Within r²SCAN, WCoRuIr (space group Pmmm) is found to have a mean interband ε2 from 800 to 2500 nm of 61.

hexagonal Y(OH)3 (space group P63/m) was studied in HSE06, where its calculated band gap equals 5.55 eV.

Within r2SCAN+rVV10 shifted to the HSE06 gap, Na$_{3}$PuSb$_{2}$Te$_{6}$ (space group C2/m) is found to have a refractive index at long wavelengths of 3.15, an electronic permittivity of 9.94, a refractive index at 589 nm of 3.71, a birefringence at long wavelengths of 0.345, a birefringence at 589 nm of 0.620 and an onset of direct absorption at 1 per μm of 1.84 eV.

Within r²SCAN, K2AsHF6 (space group P1) is found to have a distance to the next valence band of 1.57 eV.

Within r²SCAN, Ta$_{2}$Cr (space group I4/mmm) is found to have a nearest neighbours (Ta–Cr) of 2.68 Å.

Sr$_{6}$BiO$_{8}$ (space group Fm-3m) was studied in r²SCAN, where its net spin moment (with spin-orbit coupling) equals 0.53 μB per formula unit.

inverse Heusler Fe$_{2}$CoAl was studied in r²SCAN, where its states at the Fermi level equals 0.80 per eV per atom.

Within r2SCAN shifted to the HSE06 gap, NaAcCr2O8 (space group I-4m2) is found to have a refractive index at long wavelengths of 2.00, an electronic permittivity of 4.01, a refractive index at 589 nm of 2.08, a birefringence at long wavelengths of 0.112, a birefringence at 589 nm of 0.124 and a Abbe number of 17.